First-principles data

α-cristobalite SiO2(101) slab terminated with chlorine at 4.9 atoms/nm², reaction Ru(tmm)(CO)3 → Ru(tmm)(CO)2* + CO (Ru(tmm)(CO)3 = tricarbonyl(trimethylenemethane)ruthenium), 1.63 nm² surface unit cell / r2SCAN+rVV10 / product-state length of the newly formed Ru–Cl bond 2.56 angstrom
coherent epitaxial Al film on Ti(0001) / DFT (PBEsol) (remark: the same calculation in r2SCAN+rVV10 missed its lab check on wetting; the slab's magnetism may be an artefact) / differential formation energy per atom of monolayer 1, unstrained bulk metal reference (wetting if negative) -0.79 eV / layer-resolved formation energy per atom, ML 2, relative to unstrained bulk metal -0.03 eV / layer-resolved formation energy per atom, ML 3, relative to unstrained bulk metal 0.03 eV / first-monolayer wetting energy per unit area relative to the bulk metal (negative = wetting) -1.73 J/m2 / mean adatom binding energy in the first ML, gas-phase atom reference (positive = bound) 4.60 eV / ΔE_bury per atom (first ML beneath one substrate layer) 0.31 eV
monoclinic O2Zr, hydrogen atom occupying an oxygen lattice site, threefold-coordinated O site, +1 charge state, free-carrier scattering neglected, defect concentration 1×10²⁰ cm⁻³, directionally averaged / r2SCAN + T-matrix and Boltzmann transport (remark: this method missed its lab check on dopants that give free carriers; the defect's scattering is probably a little low; the host's anharmonic force constants fit less well than usual) / phonon thermal conductivity at room temperature with defect-induced force-constant changes but no mass difference 10.1 W/(m·K)
the reaction CF3C(O)2CHC(O)CF2O* → CF3C(O)2CHC(O)CFO* + F* on Cu(111) / r2SCAN+rVV10//rev-vdW-DF2 (remark: not checked against measurements) / reaction energy with each species adsorbed separately -0.62 eV
P63mc phase of GaN incorporating 1.2×10²¹ Mg atoms per cm³ in place of 2.78% of its Ga atoms, periodic neutral impurities, r2SCAN lattice of the undoped host, spin-orbit coupling neglected / r2SCAN meta-GGA (remark: not checked against measurements) / ΔE_V on doping (host-core aligned) 0.061 eV / unfolded weight at the valence band edge E_v 94 % / VBM weight on Mg 0.5 % / ΔE_C on doping (host-core aligned) 0.095 eV / CBM spectral weight 99 % / Mg character at the bottom of the conduction band 0.2 %
gas-phase dissociative electron attachment e⁻ + ZnHEt → ZnEt + H⁻ / r2SCAN-D4//ωB97X-D3(BJ) (remark: not checked against measurements) / thermochemical reaction threshold ΔE(0 K) 2.54 eV
clean W(110), reaction MoCl5 → MoCl5* (between the inhibitors) at a full inhibitor layer of hexanethiol (bound by HexSH → C6H13S* + ½ H2; 6.1 per nm²), less one molecule per cell,, 1.48 nm² surface unit cell / r2SCAN+rVV10 (remark: not checked against measurements; the adsorbed precursor is ionized, so this holds only at about one per cell; the inhibitors move aside, over an unknown barrier; the reference layer relaxed to a lower form; the top may be a constrained point on the way into the layer) / energy barrier with respect to the adsorbed state 1.07 eV
non-crystalline InGaZnO4 formed by cooling at 3 kelvin per picosecond, Zn atom (bonded to 5 O; 2.42 Å from the defect) at interstitial H (charge +1; as a hydroxyl; nearest metals Zn at 2.3 Å, Ga at 2.4 Å, Zn at 2.4 Å, In at 2.6 Å and Zn at 2.7 Å) / HSE06 on r2SCAN geometries (remark: such values missed their lab check; a learned potential made the glass) / ⁶⁷Zn C_Q -28.9 MHz
hydrolysis of the Ge–Si bond in the SiGe cluster model GeH(SiH3)2-SiH3 by H2O in aqueous solution, direct reaction in pure water with 3 more waters included explicitly, no intermediate adduct / ωB97M-V/C-PCM//B3LYP-D4 (remark: this method missed its lab check) / Gibbs energy change ΔG for forming the prereaction complex from the separated reactants at 25 °C 27.5 kJ/mol / ΔG(TS) vs. isolated reactants at 25 °C (Ge–O formation, Ge–Si scission, 4 H transfers) 215.4 kJ/mol / free energy of the product complex with respect to the isolated reactants at 25 °C 42.2 kJ/mol
Pca2_1 HfO2 (100) slab in vacuum (6 cation layers), polar c axis, 1×2 supercell, clean surfaces / LDA on r2SCAN+rVV10 geometries (remark: not checked against measurements) / surface energy γ (mean of both faces) 1.9 J/m2 / energy with respect to the bulk monoclinic (P21/c) phase 550.8 meV per cation / energy of the uncleaved crystal above the bulk monoclinic phase (space group P21/c) 48.6 meV per cation / vacuum-level difference ΔE_vac between the two sides (absolute value) 0.00 eV
gas-phase reaction SnMe3(CH2tBu) → SnMe3 + CH2tBu / a collision-limit estimate on ωB97M(2)//PBE0-D3(BJ) (remark: not checked against measurements) / upper bound on log10(k∞/s⁻¹) at 200 °C -11.9 / upper bound on log10(k∞/s⁻¹) at 300 °C -6.3 / upper bound on log10(k∞/s⁻¹) at 400 °C -2.4
transition state of the gas-phase ligand exchange MoH2Cp2 + Al(CH3)3 → MoH(CH3)Cp2 + AlH(CH3)2, along the singlet reaction coordinate / ωB97X-D3(BJ) / magnitude of the imaginary vibrational frequency 498 cm^-1 / Mo–Al distance for the extra bond between the two reactants 3.25 angstrom / MBO(Mo–Al) for the additional bond between reactants 1 and 2 0.17 / net Hirshfeld charge on the first reactant moiety 0.42 e